DFT results

crystal & system & theory & remark & min. E_f over sites (charge state +1) [eV] \\
\hline
H at an interstitial site in low-density amorphous InGaZnO4, ρ = 5.24 g cm⁻³ & 168-atom supercell, sample 6, E_F at the CBM, referenced to ½H2 & DD-PBE0 & a learned potential made the glass; not checked against measurements & -0.35 \\